First-principles data

Ti4VGe3 (space group I4/mcm, no. 140), (101) surface plane, thickness t = 6.6 Å by HSE12s => density of states within about 0.2 eV of the Fermi level 0.537 states/eV per atom
MgHg2ZnS4 (space group P3m1), Cu substituting for Hg (site 2 of 2), 1 in 8 by GGA-PBEsol (remark: doubtful: the moment doesn't fit the electron count, so bands are partly filled on this k-mesh) => net spin moment of the cell 0.556 μB, largest spin moment on one atom 0.148 μB
W2S2SeTe (space group Cm, no. 8), sheet, 1L by HSE06+D3 => mean distance to the nearest neighbour 2.461 Å, height between the outermost atoms 3.539 Å, lattice constant a 3.264 Å, lattice constant b 5.616 Å
Mo9NiSi6 (space group C2, no. 5), neutral Mo vacancy (V(Mo)) (15-fold site), supercell of 32 atoms by r²SCAN => mean outward shift of the defect site's first shell of neighbours -0.028 Å, largest shift of a host atom 0.203 Å
KYIn2Cl6 (space group R3), Tl substituting for In (site 2 of 2), 1 in 6 by HSE => theoretical widest gap near the Fermi level 4.696 eV, theoretical gap between filled and empty levels 4.696 eV
Zr7P4 (space group P-1), Se substituting for P (site 4 of 4), 1 in 16 by r²SCAN => density of states within about 0.4 eV of the Fermi level 0.598 states/eV per atom
Sc3GeN2 (space group P6_3/mmc, no. 194), neutral Sc vacancy (V(Sc)) (6-fold site), vs. pure elements, 36 atoms/cell by r2SCAN+SOC (remark: doubtful: it includes the strain energy of another functional's geometry) => formation energy 4.6 eV
hexagonal YGaO3 (space group P6_3cm, no. 185), substitutional Sb on the Ga site (Sb(Ga)), substituted fraction x = 1/6 by HSE => theoretical widest gap near the Fermi level 3.167 eV, theoretical gap between filled and empty levels 3.167 eV
NiWO4 (nickel tungsten oxide) (space group P2/c, no. 13), (010) surface plane, thickness t = 16.9 Å by MACE-MPA-0 (machine-learned potential) (remark: not the ground state) => surface energy 1.1 J/m2
BeZnCd8S4Te6 (space group Pm, no. 6) by GLLB-SC => hole mass (harmonic mean over directions) 0.278 m_e
V2TaNbO8 (space group Immm) by r²SCAN => largest spin moment on one atom 1.606 μB
NaC2O2 (space group P2_1/c, no. 14), substitutional N on the O site (N(O)) (4-fold site), 12.5% N substitution by LAK => net spin moment of the cell 1 μB, largest spin moment on one atom 0.449 μB
Hf4CuZn (space group P4/mcc), (101) surface, 7.9 Å film by r²SCAN => density of states within about 0.2 eV of the Fermi level 0.999 states/eV per atom
Pt2Bi3Te (space group P-3, no. 147), substitutional Pb on the Pt site (Pb(Pt)) (next to 6 Bi), substituted fraction x = 1/12 by r²SCAN (remark: doubtful) => substitution energy 1.7 eV
CaNiGa2 (space group Cmcm, no. 63), (110) surface plane, thickness t = 7.4 Å by r²SCAN (remark: doubtful) => density of states within about 0.2 eV of the Fermi level 0.383 states/eV per atom
Cu8In3Sn (space group Cm, no. 8), neutral In vacancy (V(In)) (next to 12 Cu and 4 In), vs. pure elements, 36 atoms/cell by SG4 (remark: doubtful: it includes the strain energy of another functional's geometry) => formation energy 1.0 eV
CsCl-type nickel monoaluminide, substitutional Bi on the Ni site (Bi(Ni)), substituted fraction x = 1/16 by HSE => density of states within about 0.4 eV of the Fermi level 0.260 states/eV per atom
Sn2Pt2S5Se3 (space group P3m1, no. 156), substitutional Ga on the Pt site (Ga(Pt)) (next to 6 S), substituted fraction x = 1/6 by r2SCAN+D3(BJ) => substitution energy -0.2 eV
FeCu2Al4 (space group I4/mmm, no. 139) by rev-vdW-DF2 => density of states within about 0.4 eV of the Fermi level 0.471 states/eV per atom
RbGeF2Cl (space group P2_1/m, no. 11), (010) surface plane, thickness t = 12.0 Å by vdW-DF-C09 (remark: doubtful: it includes the strain energy of another functional's geometry) => surface energy 0.3 J/m2
θ-Al2Cu (space group I4/mcm, no. 140) by r²SCAN => density of states within about 0.2 eV of the Fermi level 0.319 states/eV per atom
Ge2As2Te5 (space group P-3m1, no. 164) by r2SCAN+rVV10 => lattice constant a 4.113 Å, lattice constant c 16.83 Å; vs experimental value: a = 4.084, c = 17.01 Å (trigonal)
antiperovskite Cr3NAs, (100) surface plane, thickness t = 7.9 Å by r2SCAN+rVV10 (remark: doubtful: the cells may be in different spin or electronic states, so their differences needn't come from the stated change) => surface energy 0.9 J/m2
Ti4AgZn (space group P4/mmm, no. 123) by HSE => volume 17 Å³/atom
TiCuAg3Al (space group Amm2, no. 38) by GGA-PBEsol => density of states within about 0.4 eV of the Fermi level 0.398 states/eV per atom, energy of mixing from TiCu4Al and TiAg4Al in the Cmmm structure 33.94 meV/atom
LaTaN2O (space group Fmm2, no. 42), substitutional P on the N site (P(N)) (6-fold site), substituted fraction x = 1/16 by HSE => theoretical widest gap near the Fermi level 1.669 eV, theoretical gap between filled and empty levels 1.669 eV; vs experimental value: undoped LaTaN2O (perovskite): optical gap 2.0 eV (powder, from absorption onset wavelength, diffuse reflectance)
YNbSi (space group P4/nmm, no. 129), (100) surface plane, thickness t = 9.9 Å by LDA (remark: doubtful: it includes the strain energy of another functional's geometry) => surface energy 2.1 J/m2
BeZn2Te3 (space group P3m1, no. 156), (11-20) surface plane, thickness t = 4.2 Å by r²SCAN => electron affinity 2.8 eV
zinc-blende mercury(II) sulfide, substitutional Au on the Hg site (Au(Hg)), substituted fraction x = 1/27 by r2SCAN+D3(BJ) => theoretical gap between filled and empty levels 0.000 eV
stannite Cu2ZnSiTe4 (space group I-42m), Rh substituting for Cu, 1 in 10 by r2SCAN+rVV10 (remark: doubtful) => substitution energy 1.3 eV
YFe4Si2 (space group P4_2/mnm, no. 136), (100) surface plane, thickness t = 3.5 Å by r²SCAN (remark: doubtful) => surface energy 2.2 J/m2
RuCuAl4 (space group P4/mmm), neutral Ru-on-Al antisite, 24-atom cell by r²SCAN => density of states within about 0.4 eV of the Fermi level 0.471 states/eV per atom